Computed values

At the HSE06 on r2SCAN geometries level, an O atom (bonded to 1 In and 2 Ga; 3.87 Å from the defect) at interstitial H (charge -1; as a hydroxyl; nearest metals In at 2.5 Å, Ga at 2.5 Å, In at 2.6 Å, In at 2.6 Å and In at 2.9 Å) in indium gallium oxide (amorphous, 2 In per 1 Ga) (remark: such values missed their lab check; a learned potential made the glass; it may ionize in a larger cell; metals trap two of the electrons, and in HSE06 such forms are almost never as stable as charge +1; includes a lasting rearrangement of the glass) shows a ¹⁷O C_Q of 4.44 MHz.